Computed values

Compound & Space group & System & Theory & Remark & Result \\
\hline
pristine (0001) facet of α-phase Al2O3 & - & Ta atom (in C8H24N4Ta; bonded to 4 N, and to O of the surface) of reacted Ta(NMe2)5 (split into C8H24N4Ta (on Al and O) and C2H6N (on Al)), surface concentration Γ = 0.73 nm⁻² & r²SCAN on r²SCAN+rVV10 geometries & other products may be lower; less sure, as electrons probably drifted into a level that the hole pulls down & net Bader charge of the core-ionized tantalum atom, core-hole charge included 2.25 e; Bader electrons gained by the adsorbate upon core-hole creation (overestimates the charge transfer) 0.26 \\
scandium trialuminide & Pm-3m, no. 221 & N_i & r²SCAN + defect scattering theory & not checked against measurements & Δρ0/c in the dilute limit 17.7 μΩ cm per at.% \\
second intermediate in the aqueous cleavage of the Si-O bond of SiF3-OSi(OH)3 (a cluster model of SiO2) by water (helped by H2SO4) & - & 3 further explicit waters, etchant at 1 mol/L, its parts already together, associative path; at this point: adduct & B3LYP-D4/C-PCM & - & Si–O(leaving group) distance 1.650 Å \\
pristine TiN(100) & - & bis(ethylcyclopentadienyl)ruthenium adsorbed on a full inhibitor layer of 1,3-dimethylimidazol-2-ylidene (bound by IMe → C5H7N2* + ½ H2; 3.4 per nm²), lateral cell area: 1.78 nm² & transition-state theory on rev-vdW-DF2//r²SCAN+rVV10 & not checked against measurements; its electronic state is in doubt; with estimated vibrations & Arrhenius activation energy of molecular desorption at 250 °C 0.56 eV; log10 k_des (k_des in s⁻¹) for desorption of the intact molecule at 150 °C 11.5; log10 k_des (k_des in s⁻¹) for desorption of the intact molecule at 250 °C 12.8 \\